Q: What does r2SCAN+D3(BJ)-ATM give for La substituting for Mo in A15 Mo3Sn (8.33% La)?
A: The DOS within ~0.4 eV of E_F is 0.565 states/eV per atom.

Q: What does PET-OMat-S (machine-learned potential) give for ScTiNi (Pnma, no. 62)?
A: The lowest optical-branch frequency at the BZ center (negative for an imaginary mode) is 97.30 cm^-1.